Simulation summary

formula, space group, system, functional, remark, N(E) within ~0.2 eV of EF [states/eV per atom]
L12 Cu3Pd, "Pm-3m, cubic", "(311) face, d_slab = 4.4 Å", r²SCAN+SOC, doubtful, 0.277
Hf2MoPtSi2, Pmn21, "(010) surface, 13.4 Å film", r²SCAN+rVV10, -, 0.533
Pt2SrSi, "P6_222, hexagonal", "(11-20) face, d_slab = 4.1 Å", MS0, -, 0.349
LaCa5N4, "C2/m, monoclinic", "(010) face, d_slab = 5.4 Å", HSE06, -, 0.250